First-principles data

Q: What does MACE-MPA-0 (machine-learned potential) give for Cs2PbSeSO8 (R3m)?
A: The maximum phonon frequency at Γ (simulation cell) is 1062 cm^-1.

Task: estimate the vdW-DF-cx result for Hg2Mg2STe2Se (Amm2) (on the lattice of Cd2Mg2STe2Se).
Answer: calculated minimum direct band gap 0.561 eV

Task: estimate the AM05+U result for CdMg3S2Te2 (Pm).
Answer: average volume per atom 28.3 Å³/atom

Q: What does DFT-HSE06 give for Zr3VRu4 (Im-3m)?
A: The average volume per atom is 16.3 Å³/atom.